DFT results

| Formula | Symmetry | Case | Theory | Remark | E_a(O2(g) dissociative adsorption, RPBE) [eV] |
|---|---|---|---|---|---|
| B2 OsTi | Pm-3m, cubic | (110) surface | RPBE | on (110), with the saddle 0.02 eV below the gas | 0.00 |